First-principles data

Formula; System; Functional; Remark; O 1s binding energy shift in the initial-state approximation, relative to the O mean in the pristine film [eV]; O 1s BE shift (initial state only, same atom, defective minus pristine) [eV]
amorphous InGaZnO4; "O atom (bonded to 1 In, 1 Ga and 2 Zn; 3.40 Å from the defect) at an O vacancy holding one H (charge +1; as H on metal; the missing O was bonded to 2 In and 2 Zn; nearest metals In at 2.0 Å, Zn at 2.2 Å, Zn at 2.2 Å, In at 2.6 Å and Zn at 3.2 Å)"; r²SCAN; "not checked against measurements; a learned potential made the glass; without the cell's charged background, about 0.2 eV higher per unit of positive charge; with the core hole its sign may differ"; 0.44; 0.13